compound & space group & system & theory & remark & work function φ [eV] \\
\hline
ZnBa & Pm-3m, #221 & (1 1 0) face, thickness t = 11.3 Å & vdW-DF-cx & - & 1.0 \\
Ga3PtSr & I4mm, #107 & (1 0 0) face, thickness t = 13.1 Å & MS0 & - & 3.8 \\
Zn2Al3 & P-3m1 & (0001) surface, 11.5 Å film & LDA & - & 4.1 \\
Cu7Rh3 & C2/m, #12 & (1 1 0) face, thickness t = 3.5 Å & r2SCAN & - & 4.8 \\
Al2B3P4As & R3m, #160 & (11-20) face, thickness t = 5.2 Å & LDA & - & 5.2 \\
InPtRhHf & I-4m2, #119 & (1 0 0) face, thickness t = 8.4 Å & v2-sregTM & - & 4.3 \\
PtIr2 & I4/mmm, #139 & (1 0 0) face, thickness t = 6.8 Å & r2SCAN & - & 5.0 \\
Rh2WMg & P4/mmm, #123 & (1 1 0) face, thickness t = 4.0 Å & HSE06 & - & 4.5 \\
ordered Cs1.5Rb1.5Bi & - & film, in (11-20) orientation,, approximately 10 Å thick, with K on the outermost Cs sites & optB88-vdW & doubtful & 2.8 \\
Al2PrSi2 & P-3m1, #164 & (10-11) face, thickness t = 12.7 Å & PBEsol & - & 3.6 \\
TiVGe & P4/nmm & (001) surface, 7.0 Å film & PBEsol & - & 3.4 \\
Al5Ni2 & C2/c, #15 & (0 0 1) face, thickness t = 16.5 Å & LDA & - & 4.6 \\
In4La5Sr & P4/mmm, #123 & (1 1 0) face, thickness t = 11.0 Å & HSE06 & - & 3.0 \\
CaPdIn2 & Cmcm & (001) surface, 7.7 Å film & vdW-DF2 & - & 3.8 \\
CuNiF6 & R-3, #148 & (11-20) face, thickness t = 12.2 Å & vdW-DF-cx & doubtful & 8.8 \\
Cu5AuPt6 & Immm, #71 & (0 1 0) face, thickness t = 10.9 Å & HSE06 & - & 5.3 \\
RuPS & P2_1/c, #14 & (0 0 1) face, thickness t = 8.1 Å & r2SCAN & - & 5.0 \\
AlTaTiN & P-6m2, #187 & (11-20) face, thickness t = 7.5 Å & HSE12s+SOC & - & 3.5 \\
TiS2 & - & Bi at the Ti position (BiTi) in a sheet, 1 out of 12 & PBEsol & - & 6.1 \\
IrRh2Pt & R-3m & (11-20) surface, 12.2 Å film & r2SCAN & - & 4.8 \\
Ag5Pt2 & C2/m, #12 & (1 0 0) face, thickness t = 8.9 Å & r2SCAN+rVV10 & - & 5.0 \\
MnCoGe & P63/mmc & (10-10) surface, 10.4 Å film & HISS & doubtful & 4.8 \\
NbSiC2 & Pmn2_1, #31 & (1 0 0) face, thickness t = 7.9 Å & HSE06 & - & 4.2 \\
Ti2Ru3Ga & P-3m1 & (10-10) surface, 3.7 Å film & MS-B86bl & - & 4.2 \\